DFT results

According to LAK on r2SCAN geometries, a Ga atom (bonded to 4 O; 4.00 Å from the defect) at an O vacancy (charge 0; the missing O was bonded to 1 In, 1 Ga and 2 Zn; nearest metals In at 1.9 Å, Zn at 2.0 Å, Zn at 2.2 Å, Ga at 2.3 Å and Zn at 3.6 Å) in InGaZnO4 (amorphous, low density, 5.53 g/cm³) (remark: such values missed their lab check; a learned potential made the glass) has a ⁷¹Ga quadrupolar coupling constant C_Q of 14.7 MHz. At the HSE06 on r2SCAN geometries level, a Ga atom (bonded to 4 O; 3.81 Å from the defect) at interstitial H (charge -1; as a hydroxyl; nearest metals Ga at 2.3 Å, Zn at 2.8 Å, Ga at 3.0 Å, Ga at 3.1 Å and Ga at 3.1 Å) in amorphous Ga-Zn oxide (Ga:Zn = 5:1) (remark: such values missed their lab check; a learned potential made the glass; metals trap two of the electrons, and in HSE06 such forms are almost never as stable as charge +1) shows a ⁷¹Ga quadrupolar coupling constant C_Q of 12.6 MHz. At the LAK on r2SCAN geometries level, a Ga atom (bonded to 5 O at 1.86 to 2.04 Å) in non-crystalline Ga2O3 (defect-free, quenched sample 4) (remark: such values missed their lab check; a learned potential made the glass) shows a ⁷¹Ga quadrupolar coupling constant C_Q of -17.0 MHz. At the HSE06 on r2SCAN geometries level, a Ga atom (bonded to 4 O at 1.81 to 1.88 Å) in amorphous In-Ga-Zn oxide (In:Ga:Zn = 2:2:1) (defect-free, quenched sample 2) (remark: such values missed their lab check; a learned potential made the glass) shows a ⁷¹Ga quadrupolar coupling constant C_Q of 11.5 MHz. According to r2SCAN, a Ga atom (bonded to 4 O at 1.81 to 1.93 Å) in amorphous In-Ga-Zn oxide (In:Ga:Zn = 1:2:1) (defect-free, quenched sample 1) (remark: such values missed their lab check; a learned potential made the glass) has a ⁷¹Ga quadrupolar coupling constant C_Q of 16.7 MHz and an asymmetry parameter of the nuclear quadrupole interaction of 0.64. At the r2SCAN level, a Ga atom (bonded to 5 O; to 4 O without the defect; 3.86 Å from the defect) at interstitial H (charge -1; as a hydroxyl; nearest metals Ga at 2.4 Å, In at 2.6 Å, Zn at 2.7 Å, In at 2.7 Å and In at 2.9 Å) in amorphous multicomponent oxide with In, Ga and Zn cations in a mole ratio of 3:1:2 (remark: such values missed their lab check; a learned potential made the glass; metals trap two of the electrons, and in HSE06 such forms are almost never as stable as charge +1; includes a lasting rearrangement of the glass) shows a ⁷¹Ga quadrupolar coupling constant C_Q of 10.3 MHz and an asymmetry parameter of the nuclear quadrupole interaction of 0.64. At the r2SCAN with semicore states level, a Ga atom (bonded to 4 O at 1.84 to 1.91 Å) in amorphous multicomponent oxide with In, Ga and Zn cations in a mole ratio of 1:3:2 (defect-free, quenched sample 3) (remark: such values missed their lab check; a learned potential made the glass) shows a ⁷¹Ga quadrupolar coupling constant C_Q of 9.4 MHz. At the r2SCAN level, a Ga atom (bonded to 5 O at 1.87 to 2.25 Å) in a-GaZnO (Ga:Zn = 2:1) (defect-free, quenched sample 2) (remark: such values missed their lab check; a learned potential made the glass) shows a ⁷¹Ga quadrupolar coupling constant C_Q of 11.0 MHz and an asymmetry parameter of the nuclear quadrupole interaction of 0.75. According to HSE06 on r2SCAN geometries, a Ga atom (bonded to 6 O; 3.71 Å from the defect) at an O vacancy holding one H (charge -1; as H on metal; the missing O was bonded to 2 In and 1 Ga; nearest metals Ga at 1.5 Å, In at 2.0 Å, In at 2.4 Å, Ga at 3.0 Å and Ga at 3.4 Å) in a-InGaO (In:Ga = 1:2) (remark: such values missed their lab check; a learned potential made the glass; metals trap two of the electrons, and in HSE06 such forms are almost never as stable as charge +1) has a ⁷¹Ga quadrupolar coupling constant C_Q of -20.5 MHz. According to r2SCAN, a Ga atom (bonded to 5 O; to 6 O without the defect; 2.83 Å from the defect) at interstitial H (charge -1; as H on metal; nearest metals Ga at 1.8 Å, In at 2.0 Å, Zn at 2.4 Å, In at 2.5 Å and Ga at 2.8 Å) in amorphous In-Ga-Zn oxide (In:Ga:Zn = 3:2:1) (remark: such values missed their lab check; a learned potential made the glass; usually not the lowest form at this charge; includes a lasting rearrangement of the glass) has a ⁷¹Ga quadrupolar coupling constant C_Q of 17.3 MHz and an asymmetry parameter of the nuclear quadrupole interaction of 0.83. According to HSE06 on r2SCAN geometries, a Ga atom (bonded to 5 O; 3.78 Å from the defect) at an O vacancy holding one H (charge -1; as H on metal; the missing O was bonded to 2 In and 1 Ga; nearest metals In at 1.9 Å, In at 2.1 Å, Ga at 2.9 Å, In at 3.1 Å and Ga at 3.2 Å) in amorphous multicomponent oxide with In, Ga and Zn cations in a mole ratio of 4:2:3 (remark: such values missed their lab check; a learned potential made the glass; it may ionize in a larger cell; metals trap two of the electrons, and in HSE06 such forms are almost never as stable as charge +1; includes a lasting rearrangement of the glass; the sign means little, as η is near 1) has a ⁷¹Ga quadrupolar coupling constant C_Q of -21.3 MHz. At the r2SCAN level, a Ga atom (bonded to 6 O; to 5 O without the defect; 3.97 Å from the defect) at an O vacancy holding one H (charge -1; as H on metal; the missing O was bonded to 3 In and 1 Ga; nearest metals In at 2.1 Å, Ga at 2.2 Å, In at 2.5 Å, In at 2.7 Å and In at 3.7 Å) in amorphous In-Ga oxide (In:Ga = 3:1) (remark: such values missed their lab check; a learned potential made the glass; it may ionize in a larger cell; metals trap two of the electrons, and in HSE06 such forms are almost never as stable as charge +1) shows a ⁷¹Ga quadrupolar coupling constant C_Q of 5.3 MHz and an asymmetry parameter of the nuclear quadrupole interaction of 0.71. At the HSE06 on r2SCAN geometries level, a Ga atom (bonded to 5 O at 1.81 to 2.09 Å) in amorphous multicomponent oxide with In, Ga and Zn cations in a mole ratio of 5:1:6 (defect-free, quenched sample 4) (remark: such values missed their lab check; a learned potential made the glass) shows a ⁷¹Ga quadrupolar coupling constant C_Q of 10.9 MHz. According to r2SCAN, a Ga atom (with a share of the trapped electrons; neighbours O at 1.86, 1.89 and 1.90 Å; nearest metal Zn at 2.66 Å; 1.41 Å from the defect) at an O vacancy (charge 0; the missing O was bonded to 2 Ga and 1 Zn; nearest metals Ga at 1.4 Å, Ga at 1.6 Å, Zn at 1.7 Å, Ga at 3.1 Å and Ga at 3.5 Å) in amorphous multicomponent oxide with In, Ga and Zn cations in a mole ratio of 1:1:4 (remark: such values missed their lab check; a learned potential made the glass) has a ⁷¹Ga quadrupolar coupling constant C_Q of 10.8 MHz and an asymmetry parameter of the nuclear quadrupole interaction of 0.38. At the HSE06 on r2SCAN geometries level, a Ga atom (bonded to 4 O; 3.25 Å from the defect) at an O vacancy holding one H (charge +1; as H on metal; the missing O was bonded to 1 In, 1 Ga and 1 Zn; nearest metals Ga at 1.6 Å, In at 2.1 Å, Zn at 2.4 Å, Zn at 3.2 Å and Zn at 3.3 Å) in amorphous multicomponent oxide with In, Ga and Zn cations in a mole ratio of 1:1:2 (remark: such values missed their lab check; a learned potential made the glass) shows a ⁷¹Ga quadrupolar coupling constant C_Q of -19.2 MHz. At the r2SCAN level, a Ga atom (bonded to 5 O; 3.24 Å from the defect) at an O vacancy holding one H (charge -1; as H on metal; the missing O was bonded to 3 In and 1 Ga; nearest metals In at 2.0 Å, Ga at 2.1 Å, In at 2.2 Å, In at 2.4 Å and Ga at 3.2 Å) in amorphous In-Ga oxide (In:Ga = 1:1) (remark: such values missed their lab check; a learned potential made the glass; it may ionize in a larger cell; metals trap two of the electrons, and in HSE06 such forms are almost never as stable as charge +1) shows a ⁷¹Ga quadrupolar coupling constant C_Q of -13.2 MHz and an asymmetry parameter of the nuclear quadrupole interaction of 0.29.